DFT results

## N2 Pd9 Te16 in R3m, No. 160, dopants far apart
rev-vdW-DF2 results
DOS near EF (about ±0.4 eV): 0.553 states/eV per atom

## Cu1 Ga1 O6 Sn2 in R3, No. 146, Pb_{Ga} center, on 1 of 4 sublattice sites
DFT (r2SCAN) results
DOS near EF (about ±0.4 eV): 0.592 states/eV per atom